Within RPBE, the In solute–vacancy exchange jump into a neighboring Au site of gold (space group Fm-3m, #225) (jump vector (0, 0.5, 0.5) in fractional coordinates, jump length 2.92 Å) (remark: not checked against measurements) is found to have a migration barrier of 0.33 eV.

The In solute–vacancy exchange jump into a neighboring Cu site of copper (space group Fm-3m, #225) (jump vector (0, 0.5, 0.5) in fractional coordinates, jump length 2.53 Å) was studied in DFT-PBEsol (remark: not checked against measurements), where its migration barrier equals 0.37 eV.

The Sb solute–vacancy exchange jump into a neighboring Ag site of silver (space group Fm-3m, #225) (jump vector (0, 0.5, 0.5) in fractional coordinates, jump length 2.9 Å) was studied in RPBE (remark: not checked against measurements), where its migration barrier equals 0.47 eV.

Within RPBE, the jump of one solute Pd atom into a neighboring Al vacancy in Al (space group Fm-3m) (2.83 Å jump with fractional vector 0, 0.5, 0.5) (remark: not checked against measurements) is found to have a migration barrier of 0.76 eV.

Within RPBE, the jump of one host Al atom into a neighboring Al vacancy in Re2Al (space group I4/mmm) (2.98 Å jump with fractional vector -1, 0, 0) (remark: not checked against measurements) is found to have a migration barrier of 2.96 eV.

The Pd solute–vacancy exchange jump into a neighboring Ru site of ruthenium (space group P6₃/mmc, #194) (jump vector (1, 1, 0) in fractional coordinates, jump length 2.7 Å) was studied in DFT-r2SCAN (remark: not checked against measurements), where its migration barrier equals 1.86 eV.